Calculated properties

Al$_{7}$N$_{2}$P$_{5}$ [R3m]
functional: PBEsol
formation energy: -0.57 eV/atom